Calculated properties

| formula | case | theory | remark | result |
|---|---|---|---|---|
| one S atom on free-standing monolayer h-BN with a single-ring six-atom nanopore | at its landing spot on the sheet | r2SCAN+rVV10 | - | calculated gap between the filled and empty levels at Γ (in a periodic sheet of 66 atoms) 2.46 eV |
| one O atom on free-standing monolayer h-BN with a six-atom hole (one ring) | where it lands | HSE06-D3(BJ) on r2SCAN+rVV10 geometries | - | calculated gap between the filled and empty levels at Γ (in a periodic sheet of 66 atoms) 3.12 eV |
| one O2 molecule on free-standing monolayer 1H-MoS2 with one Mo vacancy | in its physisorption well | r2SCAN+rVV10 | the molecule can also react with the sheet | calculated gap between the filled and empty levels at Γ (in a periodic sheet of 80 atoms) 0.49 eV |
| one H₂ molecule on a free-standing 1H-MoSe₂ sheet one formula unit thick with one Se vacancy in the upper face | at the equilibrium physisorption site on the top side | HSE06-D3(BJ) on r2SCAN+rVV10 geometries | the molecule can also react with the sheet | calculated gap between the filled and empty levels at Γ (in a periodic sheet of 80 atoms) 1.59 eV |
| one He atom on free-standing monolayer h-BN with a 16-atom hole (four rings, fused as in pyrene) whose 10 rim atoms each carry one H | physisorption site on the upper side (defect sides inequivalent after relaxation) | r2SCAN+rVV10 | - | calculated gap between the filled and empty levels at Γ (in a periodic sheet of 122 atoms) 5.06 eV |
| one Se atom on free-standing monolayer H-phase MoS₂ with a single S → O substitution in the upper S layer | final site for approach from below | HSE06-D3(BJ) on r2SCAN+rVV10 geometries | - | calculated gap between the filled and empty levels at Γ (in a periodic sheet of 81 atoms) 2.06 eV |
| one B atom on free-standing monolayer h-BN with a 21.8° tilt boundary of pentagons and heptagons, with B-B bonds | incident from the upper side and resting where it lands, relaxed defect with inequivalent faces | HSE06-D3(BJ) on r2SCAN+rVV10 geometries | bonds of the sheet break open; the gap may be that of the cell's other boundary | calculated gap between the filled and empty levels at Γ (in a periodic sheet of 96 atoms) 2.37 eV |
| one Si atom on freestanding h-BN monolayer with a V_B defect having its 3 rim sites occupied by substitutional O | at the transition state for permeation | HSE06-D3(BJ) on r2SCAN+rVV10 geometries | bonds of the sheet break open | calculated gap between the filled and empty levels at Γ (in a periodic sheet of 71 atoms) 2.48 eV |